- gaseous Se(nPr)2: PBE0-D3(BJ) Se-C bond distance, center to ligand 1.950 angstrom, q_IAO of the central Se 0.11 e, net Bader charge on the Se center 0.14 e